First-principles data

Al5P2As2Sb [Cm], (010) surface, 4.0 Å film | DFT-r2SCAN | electron affinity (EA): 3.61 eV
ScPt5Pd2 [#139], neutral platinum-on-palladium antisite, 32-atom cell, from the pure elements | DFT-PBEsol (remark: doubtful: it relaxed to a cell whose proportions differ from the given one's by over 8%) | E_form: 0.02 eV
YCuSi(11-20) surface [#194], 4.1 Å film | r2SCAN+D3(BJ)-ATM | VBM depth below vacuum: 3.83 eV
TlFeS2(100) surface [#12], 15.1 Å film | r2SCAN+rVV10 (remark: not the ground state; doubtful) | specific surface energy: 0.40 J/m^2
MgV2HfO6 [#146] | PBEsol+DMFT | largest lasting magnetic moment of any d shell in the paramagnetic regime: 1.938 μB | instantaneous d-shell moment (maximum over sites): 2.142 μB
La5CoAu2(100) surface [#55], 13.5 Å film | HISS (remark: doubtful: it includes the strain energy of another functional's geometry) | specific surface energy: 0.64 J/m^2
Ti3ZnCN [#164], neutral zinc-on-titanium antisite (next to 3 N), 48-atom cell | DFT-r2SCAN | D(E) averaged from about 0.4 eV below to about 0.4 eV above E_F: 0.416 states/eV per atom
Mn3Fe2Co(010) surface [#35], 5.9 Å film | DFT-r2SCAN | D(E) averaged from about 0.2 eV below to about 0.2 eV above E_F: 0.723 states/eV per atom | spin polarization P close to the Fermi level: -56.98 % | maximum local spin moment: 4.065 μB
HfTaSnSe6 [#8] | rVV10 | D(E) averaged from about 0.2 eV below to about 0.2 eV above E_F: 0.288 states/eV per atom
La4PAsSb2 [#10], tellurium atom occupying an antimony lattice site (site 2 of 2), 1 in 8 | BEEF-vdW | D(E) averaged from about 0.4 eV below to about 0.4 eV above E_F: 0.186 states/eV per atom
TiMo3C2N2 [P3m1], neutral Mo vacancy (site 3 of 3), 32-atom cell | HLE17 | D(E) averaged from about 0.4 eV below to about 0.4 eV above E_F: 0.368 states/eV per atom | spin polarization P close to the Fermi level: 12.40 % | total magnetic moment per cell: 3.577 μB | maximum local spin moment: 0.708 μB
Zr3Ta2C5(100) surface [#12], 18.7 Å film | DFT-r2SCAN | vacuum work function: 4.64 eV
InGa2Al2P5 [I-4m2] | DFT-PBEsol | theoretical largest gap near E_F: 1.238 eV | theoretical electronic gap between occupied and empty levels: 1.238 eV
HfAuIn [P-6m2], (11-20) surface, 4.7 Å film | DFT-r2SCAN | vacuum work function: 4.49 eV
Sr2Zn6In [#164] | WC | D(E) averaged from about 0.4 eV below to about 0.4 eV above E_F: 0.454 states/eV per atom
EuHg3, (0001) film, about 8 Å thick | DFT-PBEsol (remark: not the ground state; doubtful) | D(E) averaged from about 0.2 eV below to about 0.2 eV above E_F: 1.051 states/eV per atom
Fr2ScInCl6(110) surface [#225], 7.7 Å film | DFT-PBEsol | theoretical lowest direct band-gap energy E_dir: 3.443 eV
BiInSb2Te6, sheet | DFT-r2SCAN | theoretical largest gap near E_F: 0.404 eV | theoretical electronic gap between occupied and empty levels: 0.404 eV
Co3Pd5Ni2 [P3m1], Ag substituting for Ni (site 1 of 2), 25% Ag | optB88-vdW | D(E) averaged from about 0.4 eV below to about 0.4 eV above E_F: 1.243 states/eV per atom | spin polarization P close to the Fermi level: -56.77 % | total magnetic moment per cell: 15.67 μB | maximum local spin moment: 1.939 μB
Ag2B2SSe3 [#5], antimony atom occupying a selenium lattice site (site 1 of 2), 1 in 12 | DFT-PBEsol (remark: doubtful: the moment doesn't fit the electron count, so bands are partly filled on this k-mesh) | total magnetic moment per cell: 0.888 μB | maximum local spin moment: 0.200 μB
Y2CoNiB2N2 [#115], neutral vacant nickel site, 32-atom cell, from the pure elements | DFT-r2SCAN | E_form: 2.81 eV
Ag2GeSSe2(100) surface [#36], 6.1 Å film | r2SCAN+D3(BJ)-ATM | electron affinity (EA): 4.14 eV
Rh2Sb(100) surface [#62], 8.5 Å film | DFT-r2SCAN | vacuum work function: 4.37 eV
K3In2Br5 [I4/mmm] | PET-OMat-S (machine-learned potential) (remark: without LO-TO splitting) | maximum zone-center phonon frequency (no LO-TO splitting): 127 1/cm
MgHfPt2Bi2 [#43], neutral magnesium-on-platinum antisite, 24-atom cell, from the pure elements | DFT-PBEsol | E_form: 3.40 eV
Ni6TiSi2Ge2 [#38] | r2SCAN-L | theoretical energy band gap: 0.00 eV
Au6AgIn2 [#136] | GAM (remark: doubtful: it includes the strain energy of another functional's geometry) | formation energy: -0.05 eV per atom
HfPtSi [Pnma], Sb substituting for Si, 1 in 8 | DFT-PBEsol | energy of substitution: 1.98 eV
Mo3Rh5 [Amm2], neutral Rh vacancy (site 2 of 3), 32-atom cell, Rh-rich | r2SCAN+rVV10 | E_form: 2.90 eV
TaRu5Al4 [#123], neutral ruthenium-on-tantalum antisite, 40-atom cell, from the pure elements | DFT-PBEsol | E_form: 2.18 eV
ScMnFe2C [#123] | HSE12 | D(E) averaged from about 0.4 eV below to about 0.4 eV above E_F: 0.291 states/eV per atom | spin polarization P close to the Fermi level: -34.29 % | maximum local spin moment: 3.297 μB
NiAl3 [Pnma], Mn substituting for Ni, 1 in 8 | DFT-r2SCAN | unit-cell parameter a: 6.673 Å | b lattice parameter: 7.296 Å | cell parameter along the c axis: 4.724 Å | average distance from the impurity site to the 9 nearest atoms: 2.454 Å | volumetric strain based on volume per atom: 0.384 %